Calculated properties

At the PBEsol level, the (110) surface of Ca-Y-Rh compound CaY4Rh5 (No. 123) (thickness t = 9.6 Å) shows a surface energy γ of 1.4 J/m². At the PBEsol level, PtPd9Zn2 (P4/mmm) shows a mean density of states in a window of roughly ±0.4 eV centred on EF of 1.105 states/eV per atom. At the PET-OMat-S (machine-learned potential) level, the cobalt palladium hafnium germanide CoPd5HfGe4 (No. 38) (remark: doubtful: the cell and its end members may not have kept one structure) shows a formation energy referenced to the P-6m2 phases of Co6HfGe4 and Pd6HfGe4 of 10.08 meV/atom. At the r²SCAN level, the (100) surface of strontium nickel silicide SrNi2Si (No. 59) (thickness t = 6.0 Å) shows a mean density of states in a window of roughly ±0.2 eV centred on EF of 0.609 states/eV per atom. According to r²SCAN, the Rh-Pt-Pd compound RhPt2Pd8 (No. 12) has a mean density of states in a window of roughly ±0.4 eV centred on EF of 1.617 states/eV per atom. According to PBEsol, the Ca-Pt-Au compound Ca2PtAu (No. 38) has a mean density of states in a window of roughly ±0.2 eV centred on EF of 0.348 states/eV per atom and a ⟨vF⟩ of 6.788 10⁵ m/s. According to r²SCAN, Pb_Mg in magnesium arsenide Mg4As3 (No. 220) (on 1 of 16 sublattice sites) has a substitution energy of 1.4 eV. At the PET-MAD-S 1.6 (machine-learned potential) level, GaAl4As3Sb2 (I-4m2) shows a Voigt–Reuss–Hill shear modulus of 34.09 GPa, a VRH-averaged elastic modulus E of 86.01 GPa, a C11 of 110.8 GPa, a C12 of 24.00 GPa, a C13 of 44.67 GPa and a C33 of 92.39 GPa. At the mTASK level, the potassium sodium manganese hydride KNaMnH6 (No. 216) shows an electron band mass of 0.92 mₑ. According to PBEsol, neutral v_Ca in ordered Ba1.5Ca0.5Mg (No. 123) (24-atom cell, chemical potentials of the pure elements) has a formation energy of 0.9 eV. According to r²SCAN, C_O (site 1 of 2) in potassium strontium niobium oxide KSrNb2O6 (No. 65) (on 1 of 18 sublattice sites) has an a-axis lattice constant of 8.031 angstrom, a lattice parameter b of 8.021 angstrom, a lattice constant c of 4.072 angstrom, a mean dopant–neighbour distance over the 2 closest atoms of 1.949 angstrom and a change in average atomic volume of 1.274 %. According to LDA, neutral v_Mo in Chevrel-phase NaMo6Se8 (30-atom supercell) has a mean density of states in a window of roughly ±0.4 eV centred on EF of 0.514 states/eV per atom. According to r²SCAN, the lithium tin sulfide Li2SnS3 (No. 9) has an electron band mass of 0.49 mₑ. According to LDA, the (001) surface of scandium hafnium nitride Sc2Hf2N3 (No. 12) (thickness t = 10.8 Å) has an E_vac − EF of 2.4 eV. At the EV93 level, a neutral Zn vacancy (site 3 of 4) in Zn7SSe6 (Imm2) (28-atom cell) (remark: doubtful) shows a total spin magnetic moment of the cell of 0.303 μB and a maximum local spin moment of 0.083 μB. According to r²SCAN, ScNi2Pt2Au (Imm2) has a mass per unit volume of 13.88 g/cm^3, a mean nearest-neighbour distance of 2.592 angstrom, an a-axis lattice constant of 4.864 angstrom, a lattice parameter b of 5.292 angstrom, a lattice constant c of 6.966 angstrom and a Ni–neighbour distance averaged over the 6 closest atoms of 2.479 angstrom. At the HSE06 level, neutral v_Ga in CsGaBr4 (cesium tetrabromogallate) (No. 62) (24-atom supercell) (remark: doubtful) shows a calculated width of the largest electronic gap close to EF of 1.695 eV. At the mBJ level, the indium aluminum nitride In2AlN3 (No. 8) shows a calculated width of the largest electronic gap close to EF of 1.579 eV and a calculated energy gap between occupied and unoccupied states of 1.579 eV. At the LDA level, the (110) surface of potassium hafnium oxide KHfO3 (No. 15) (thickness t = 7.7 Å) shows a calculated energy band gap of 2.9 eV. At the r²SCAN level, the (11-20) surface of Rh-Co compound Rh2Co5 (No. 166) (thickness t = 5.1 Å) shows a mean density of states in a window of roughly ±0.2 eV centred on EF of 0.834 states/eV per atom, a near-EF spin polarization of -60.23 % and a maximum local spin moment of 2.120 μB. At the HSE06 level, Si_Pd in B2 PdCu (No. 221) (on 1 of 16 sublattice sites) shows a substitution energy of -0.5 eV. According to PBEsol, the tantalum molybdenum vanadium carbide Ta4MoVC6 (No. 12) has a mean density of states in a window of roughly ±0.4 eV centred on EF of 0.426 states/eV per atom. At the r²SCAN level, the (101) surface of Ti-Ru-Rh compound Ti5Ru4Rh (No. 123) (thickness t = 12.0 Å) shows a surface energy γ of 2.9 J/m². According to mBEEF, the scandium hafnium nitride ScHf2N3 (No. 164) has a mean density of states in a window of roughly ±0.2 eV centred on EF of 0.244 states/eV per atom.